Calculated properties

Compound; Symmetry; Theory; Remark; Result
Tm2CoIn8; P4/mmm; r²SCAN; -; "elastic constant (C11) 120 GPa; elastic constant (C12) 40.1 GPa; elastic constant (C13) 42.0 GPa; elastic constant (C33) 119 GPa; elastic constant (C44) 29.7 GPa; elastic constant (C66) 38.3 GPa"
Ti8C4O3; C2/m; r²SCAN; -; "mean Bader charge (Ti) 1.57 e; mean Bader charge (C) -2.04 e; mean Bader charge (O) -1.47 e"
Ag2InGeS4; I-4; r²SCAN; -; "interband ε2 (0.5 eV) 0.00; interband ε2 (0.75 eV) 0.00; interband ε2 (1 eV) 0.00; interband ε2 (1.25 eV) 2.2; interband ε2 (1.5 eV) 2.5; interband ε2 (2 eV) 2.1"
Ba2CdUO6; Fm-3m; r²SCAN; -; "elastic constant (C11) 188 GPa; elastic constant (C12) 78.0 GPa; elastic constant (C44) 45.9 GPa"
U3O8 (uranium(V,VI) oxide); Ama2; r2SCAN+U; -; nearest neighbours (U–O) 1.95 Å
NaAcOBr2; P4/nmm; r2SCAN+rVV10; -; electron mass (in the ab plane) 0.45 m_e
Na2U2SiO8F2; I4_1/amd; r2SCAN with spin–orbit coupling; -; r2SCAN gap with the coupling 2.12 eV
KPrSiSe4; P2_1; r2SCAN+rVV10; -; "mean Bader charge (K) 0.84 e; mean Bader charge (Pr) 1.91 e; mean Bader charge (Si) 2.27 e; mean Bader charge (Se) -1.25 e"
Sr3Au6Ge2Si; P-3m1; r²SCAN; -; "mean Bader charge (Sr) 1.48 e; mean Bader charge (Au) -0.86 e; mean Bader charge (Ge) -0.15 e; mean Bader charge (Si) 1.03 e"
Sc3Pt3Al8; C2/m; r²SCAN; -; "mean Bader basin volume (Sc) 11.6 Å³; mean Bader basin volume (Pt) 34.6 Å³; mean Bader basin volume (Al) 12.2 Å³"
ThZr2Sn; Cmcm; r²SCAN; -; "electrons per atom (filled shells, Th 6d) 2.9; band centre from the Fermi level (filled shells, Th 6d) -1.45 eV; electrons per atom (filled shells, Th 5f) 0.3; band centre from the Fermi level (filled shells, Th 5f) -1.20 eV; electrons per atom (filled shells, Zr 4d) 3.0; band centre from the Fermi level (filled shells, Zr 4d) -1.28 eV"
LaAuN; I4/mmm; r²SCAN; -; formation energy -1.01 eV/atom
Ca2IrGa7; P-4m2; r²SCAN; -; "states at the Fermi level per eV per atom of its element (Ca 3d) 0.27; states at the Fermi level per eV per atom of its element (Ir 5d) 0.80; states at the Fermi level per eV per atom of its element (Ga 4s) 0.044; states at the Fermi level per eV per atom of its element (Ga 4p) 0.24"
Ag4Sn; I4/m; r²SCAN; metallic, and in good metals electrons carry most of the heat; "bulk over shear modulus 4.05; longitudinal sound speed 3.52 km/s; transverse sound speed 1.52 km/s; mean sound speed 1.71 km/s; Debye temperature 193 K; minimum lattice thermal conductivity 0.52 W/(m K)"
Rb4KReO6; C2/m; r²SCAN; -; "electrons per atom (filled shells, Rb 4p) 5.9; band centre from the valence band top (filled shells, Rb 4p) -9.96 eV; electrons per atom (filled shells, K 3p) 6.0; band centre from the valence band top (filled shells, K 3p) -12.86 eV; electrons per atom (filled shells, Re 5d) 3.8; band centre from the valence band top (filled shells, Re 5d) -4.18 eV"
LiCmP4O12; C2/c; r²SCAN; -; "mean Bader basin volume (Li) 3.1 Å³; mean Bader basin volume (Cm) 16.8 Å³; mean Bader basin volume (P) 2.8 Å³; mean Bader basin volume (O) 16.2 Å³"